clean Mo(110), surface Mo atom (bonded to H and 10 Mo, and to Si of the adsorbate; 0.1 Å above the adsorbate-free surface's top heavy atom; one of 5 alike) beside reacted trisilylamine (split into H7NSi3 (on Mo) and 2 × H (on Mo)), θ = 0.89 nm⁻² by RPBE ΔSCF on r2SCAN+rVV10 geometries (remark: its lab check passed, but had no case like this; other products may be lower) → Mo 3d5/2 core-level binding energy relative to EF (calibrated against one experimental peak) 227.70 eV, ΔEB(Mo 3d5/2) relative to the substrate line -0.19 eV